Computed values

With HISS, we obtain for Se substituting for Zn in LiNbO3-type ZnGeO3 [R3c] (1 in 8) (remark: doubtful) a calculated largest spacing between adjacent energy levels near the Fermi level of 2.249 eV.
With r2SCAN+rVV10, we obtain for a Sb-on-Mo substitution (SbMo) (next to 3 S and 3 Se) in NbMo<sub>3</sub>S<sub>4</sub>Se<sub>4</sub> [P-6m2] (16.7% Sb doping) a density of states N(E) averaged over approximately E<sub>F</sub> ± 0.4 eV of 0.251 states/eV per atom.
With DFT-PBEsol, we obtain for Y substituting for Ca in CaB2C2 [I4/mcm] (1 in 8) a substitution energy E<sub>sub</sub> of -0.85 eV.
With DFT-PBEsol, we obtain for Zr<sub>2</sub>Ni<sub>4</sub>GaSb [P-3m1] a volume per atom of 14.9 Å³ per atom.
As measured, MnB (Pnma) has a saturation moment per atom of 0.96 μB (extrapolated to 0 K). Calculations on FeB-type MnB [Pnma] with OFR2 yield a net magnetic moment μ of 0.94 μ_B/atom.
With SevenNet-0 (machine-learned potential), we obtain for BaMgY<sub>2</sub>O<sub>5</sub> [Immm] a volume per atom of 14.2 Å³ per atom.
Calculations on RuPt<sub>4</sub>Pd [P4/mmm] with DFT-r2SCAN yield an a of 2.748 Å, a unit-cell parameter c of 11.84 Å, a ρ of 18.36 g cm⁻³, an average nearest-neighbor distance of 2.722 Å and a shortest interatomic distance of 2.696 Å.
Calculations on the (110) surface of TiNi3Zn2 [P4/mmm] (7.7 Å film) with DFT-r2SCAN yield an average nearest-neighbor distance of 2.446 Å, a slab thickness d between the centres of the outermost atoms of 6.455 Å and a shortest interatomic distance of 2.372 Å.
With DFT-r2SCAN, we obtain for I substituting for Se (site 1 of 3) in MgZr4Se8 [C2/m] (1 in 16) a substitution energy E<sub>sub</sub> of 0.91 eV.
With DFT-PBEsol, we obtain for KEuPdO<sub>3</sub> [C2/m] a net magnetic moment μ of 1.00 μ_B/atom.
Calculations on a Mo-on-Ru substitution (MoRu) in Ti<sub>4</sub>RuNi<sub>3</sub> [P4/mmm] (substitution level 1/4) with DFT-PBEsol yield a density of states N(E) averaged over approximately E<sub>F</sub> ± 0.4 eV of 1.164 states/eV per atom.
Calculations on the (100) surface of Mg2Zn3Te5 [I-4m2] (8.8 Å film) with DFT-HSE06 yield a γ<sub>surf</sub> of 0.29 J m-2.
With RS-DDH, we obtain for a neutral O vacancy (next to 4 In) in In3AlO6 [P-6m2] (30-atom cell) a calculated largest spacing between adjacent energy levels near the Fermi level of 3.228 eV and a calculated highest occupied to lowest unoccupied eigenvalue gap of 3.228 eV.
Calculations on the (100) facet of AgCu<sub>4</sub>Al<sub>2</sub> [I4/mmm] (film 6.0 angstroms in thickness) with DFT-PBEsol (remark: doubtful: the cells may differ in a second way, such as a distortion that only some of them made, so their differences needn't come from the stated change) yield a work function Φ of 4.21 eV.
With DFT-PBEsol, we obtain for Ta<sub>2</sub>IrNiSi<sub>4</sub> [Pm] a density of states N(E) averaged over approximately E<sub>F</sub> ± 0.4 eV of 0.346 states/eV per atom.
With MACE-MPA-0 (machine-learned potential), we obtain for HfTi<sub>3</sub>Mo<sub>2</sub>C<sub>4</sub>N<sub>2</sub> [C2] a compression modulus of 270 GPa.
With DFT-HSE06, we obtain for the (001) surface of Pt3Ge2Si2 [C2/m] (14.9 Å film) a calculated energy gap of 0.00 eV.
With SevenNet-l3i5 (machine-learned potential), we obtain for a substitutional magnesium impurity at the copper site (Mg_{Cu}) in SnCuYS3 [#40] (1/6 substitution) a substitution energy E<sub>sub</sub> of -1.33 eV.
Calculations on ScNbPd<sub>6</sub> [P4/mmm] with DFT-r2SCAN yield an a of 3.946 Å and a unit-cell parameter c of 7.933 Å.
Calculations on a (11-20) thin film of LaCrAs<sub>2</sub> (film thickness ~8 Å, plane indexed on the ordered lattice) with DFT-PBEsol yield a work function Φ of 3.64 eV.
Calculations on a neutral Sc-on-Rh antisite (ScRh) in YScRhNi [F-43m] (32-atom host supercell, chemical potentials taken from the elemental phases) with r2SCAN+SOC (remark: doubtful: it includes the strain energy of another functional's geometry) yield a formation enthalpy of 2.89 eV.
With r2SCAN+D3(BJ), we obtain for a neutral Se monovacancy (VSe) (site 4 of 8) in Hf<sub>2</sub>ZrTiSe<sub>8</sub> [P3m1] (periodic cell with 36 atoms) an average displacement of first-nearest-neighbor atoms away from the defect site of 0.307 Å and a maximum host-atom displacement of 0.328 Å.
Calculations on In<sub>2</sub>Al<sub>6</sub>As<sub>6</sub>BiSb [Cm] with PET-MAD-S 1.6+D3(BJ) (machine-learned potential) yield a compression modulus of 61 GPa.
Calculations on a Sb-on-Ge substitution (SbGe) (next to 2 Ge and 2 Sn) in ordered Sn<sub>0.5</sub>Ge<sub>0.5</sub> [P-4m2] (substitution level 1/16) with r2SCAN+rVV10+SOC (remark: doubtful: it includes the strain energy of another functional's geometry) yield a substitution energy E<sub>sub</sub> of 0.27 eV.